Simulation summary

* K3Co2NiF9 [R-3m]: PBE+U E_form -2.63 eV per atom
* Heusler MnPt2Al [Fm-3m], on the lattice of MnAu2Al: LDA net magnetization 1.05 Bohr magnetons per atom